First-principles data

- amorphous In-Zn mixed oxide with a molar In-to-Zn ratio of 1:3, O atom (bonded to 1 In and 4 Zn; 3.04 Å from the defect) at an O vacancy (charge +2; the missing O was bonded to 1 In and 3 Zn; nearest metals Zn at 2.0 Å, Zn at 2.3 Å, In at 2.6 Å, Zn at 2.7 Å and Zn at 3.3 Å): LAK on r²SCAN geometries (remark: such values missed their lab check; a learned potential made the glass) quadrupole coupling C_Q of ¹⁷O 1.07 MHz
- bixbyite In2O3 in Ia-3, No. 206, substitutional Be on the In site, at the 24d position, 6 × O at ⟨d⟩ = 2.19 Å, all Δμ = 0 relative to the elements: HSE06 (remark: not checked against measurements) formation energy with Fermi level in mid gap 1.12 eV, most stable charge with Fermi level in mid gap 1 e, formation energy with Fermi level at valence band top (charge +3) -1.82 eV, formation energy with Fermi level at valence band top (charge +2) -1.14 eV, formation energy with Fermi level at valence band top (charge +1) -0.18 eV, formation energy with Fermi level at valence band top (charge -1) 2.83 eV
- isolated neutral He–Hf atom pair, lowest-energy state found, separate α and β spatial orbitals: scalar-relativistic r²SCAN expectation value of S² (0.1 Å apart) 12, expectation value of S² (0.125 Å apart) 12, expectation value of S² (0.15 Å apart) 12, expectation value of S² (0.2 Å apart) 12, expectation value of S² (0.25 Å apart) 6.01, expectation value of S² (0.3 Å apart) 6.01
- dissociation of gaseous C2F5CN into CF2CN and CF3, parent molecule: pentafluoropropionitrile: PBE0-D3(BJ)//ωB97X-D3(BJ) (remark: not checked against measurements) bond dissociation energy at 0 K 3.39 eV
- diamond cubic Si in Fd-3m, No. 227, Fe interstitial adjacent to the H interstitial, charge +1, Cs symmetry, local vibrational mode: the 2nd highest of 2, mainly a stretch of Si-H: r2SCAN harmonic wavenumber 1253 cm-1, harmonic wavenumber (64-site cell, one k-point) 1300 cm-1, harmonic wavenumber (D in place of the defect's H) 896 cm-1
- 4H-SiC in P63mc, No. 186, Fe interstitial, 4H polytype, charge -1, spin 1/2, about C1 symmetry, nucleus: Si with 4 C at 1.88 to 2.03 Å and 1 Fe at 2.19 Å, 2.19 Å from the atom with the most spin: DD-PBE0 on HSE06 geometries (remark: the isotropic part lacks core polarization) isotropic ²⁹Si hyperfine coupling a 10.2 MHz, axial ²⁹Si hyperfine coupling b (A∥ = a + 2b) -4.13 MHz
- a single N adatom on bare TiN(100): transition-state theory on RPBE (remark: the same calculation in r2SCAN+rVV10 missed its lab check on barriers; the prefactor is assumed, and may be tenfold off) rate per path of hopping in the easiest direction (25 °C) 42 s⁻¹, rate per path of hopping in the easiest direction (100 °C) 9200 s⁻¹, rate per path of hopping in the easiest direction (250 °C) 4.7e+06 s⁻¹, rate per path of hopping in the easiest direction (400 °C) 1.6e+08 s⁻¹
- acid dissociation [MoO2(O2)(H2O)2] ⇌ [MoO2(O2)(OH)]⁻ + H2O + H⁺ in aqueous solution, ligand, in any protonation state: peroxide: ωB97M-V/SMD//B3LYP-D4 with 12 explicit outer waters (remark: this method missed its lab check; the method's mean absolute error on like measurements is 1.6 log units) pKa at 25 °C 2.3, standard Gibbs energy of reaction at 25 °C 13.0 kJ/mol
- hydrogenated amorphous silicon nitride (SiN:H) with 20% H (modelled as Si44N62H26), reaction Si-N + HF → Si-F + H-N of one molecule with one Si-N bond, at one 1.86 Å bond picked for a low product, with the attacked Si bonded to 4 N, and the leaving N to 3 Si at angles of 120° and 128° to the bond: transition-state theory on r²SCAN+rVV10 (remark: not checked against measurements; the glass is a bond-switching model; may be several orders of magnitude too high; no tunnelling or back reaction) log10 of the rate constant in s⁻¹ (once the molecule is beside the bond, 25 °C) 1.5, log10 of the rate per bond in s⁻¹ (in equilibrium with the gas at 1 bar, 25 °C) -7.6
- a shorted capacitor of polar (Pca21) HfO2 (111) between Si-ended NiSi2(111) electrodes, 6 cation planes thick, fluorite-type NiSi2 strained to fit the film, abrupt single-domain model, polarization counted from cubic fluorite, at the interface that the polarization points away from: r²SCAN+rVV10 (remark: not checked against measurements; the electrode is strained by up to 6.5%; the film reconstructed here) areal density of contacts from the film's Hf to the electrode's Ni 4.5 per nm², shortest length of contacts from the film's Hf to the electrode's Ni 3.14 Å, mean length of contacts from the film's Hf to the electrode's Ni 3.14 Å
- reaction MoCp(CO)2(NO)* → MoCp(CO)2* + NO* on Mo(110) precovered with 11.4 H per nm², cell cross-section 1.75 nm^2: harmonic transition-state theory on RPBE//rev-vdW-DF2 (remark: an adsorbed state may be short-lived; only an estimate, as no saddle converged; may be too fast, as any rise to the separated fragments isn't counted) log10 of the forward rate constant in s⁻¹ (200 °C) 5.8, log10 of the forward rate constant in s⁻¹ (300 °C) 7.1, log10 of the forward rate constant in s⁻¹ (400 °C) 8.0
- amorphous oxide with a metal composition of In:Ga:Zn = 3:1:1, O atom (bonded to 2 In and 1 Ga; 2.52 Å from the defect) at an O vacancy holding one H (charge -1; as H on metal; the missing O was bonded to 2 In and 1 Zn; nearest metals Ga at 1.1 Å, Zn at 1.8 Å, Zn at 2.0 Å, In at 3.3 Å and Zn at 3.4 Å): HSE06 on r²SCAN geometries (remark: such values missed their lab check; a learned potential made the glass; it may ionize in a larger cell; metals trap two of the electrons, and in HSE06 such forms are almost never as stable as charge +1) quadrupole coupling C_Q of ¹⁷O 5.42 MHz
- otherwise Cl-terminated Ge(001)-(2×1), reaction SiH4(g) → SiH3* + H* (dissociative adsorption) at the two atoms of one dimer (bare Ge and bare Ge), periodic surface cell, 2.56 nm²: r²SCAN+rVV10 (remark: not checked against measurements; the adsorbed state is at another site) adsorption energy before reaction (negative if bound) -0.73 eV
- HfZrO4 in P-1, No. 2, Ti interstitial, chemically ordered alloy: r²SCAN with HSE06 band edges (remark: a lower state may be missing; an unsure finite-size correction) zero phonon line (electron capture at charge +4) 2.95 eV, relaxation energy (electron capture at charge +4) 1.15 eV, mean phonon energy (electron capture at charge +4) 64 meV, lower bound on the Huang Rhys factor (electron capture at charge +4) 17.9, classical barrier to nonradiative capture (electron capture at charge +4) 0.70 eV, emission width at 300 K (electron capture at charge +4) 0.70 eV
- La2Rh3Si5 in Ibam, No. 72, r2SCAN-optimized geometry with lattice parameters c < a < b: r²SCAN + Boltzmann transport with a constant mean free path (remark: this method missed its lab check; the bands' parts of the mean Hall coefficient nearly cancel, so unequal scattering could change even its sign) apparent carrier density from the size of the mean Hall coefficient at 295 K 1.45 ×10²² cm⁻³, Hall mobility at 295 K per nm of mean free path 1.72 cm²/(V s)
- polar orthorhombic (Pca21) HfO2 with Ta on 12.5% of the cation sites and N on 6.25% of the anion sites, unstressed, one Hf28Ta4O60N4 SQS, uniform polarization inversion, SA-type oxygen displacement across the cation planes, Pbcm structure on the path: HSE06 on r²SCAN+rVV10 geometries calculated band gap (at the transition state) 4.45 eV